Simulation summary

monoclinic (P21/c) ZrO2 with Ba on 3.12% of the cation sites and compensating vacancies on 1.56% of the O sites, clamped to the polar phase's (001) plane at +1% biaxial strain, in its own lowest orientation, one quasi-random Zr31BaO63 cell | r²SCAN+rVV10 | Ba effective coordination number 5.9 | mean bond length of barium atoms 2.566 Å | Zr effective coordination number 6.6 | mean bond length of zirconium atoms 2.147 Å | O effective coordination number 3.4 | mean bond length of oxygen atoms 2.148 Å